## aqueous reaction of the HF₂⁻ ion with TaO(OH)₂-NHTaO(OH)₂ (a model cluster for the oxidised surface of tantalum nitride) that breaks the Ta–N bond, 3 extra explicit H2O, [etchant] = 1 M, incoming ligand coordinates to the metal first
ωB97M-V/C-PCM//B3LYP-D4 results
remark: this method missed its lab check; the change with temperature is unreliable; the metal has fewer neighbors than in many solids, so may react far more easily than its film; the metal may hold too few waters; ωB97M-V's barriers on metals are below measured ones; forms with a further bridge, which can be much lower, were left out
log10 of the Eyring rate per bond in s⁻¹ (80 °C, 1 mol/L of etchant): 5.3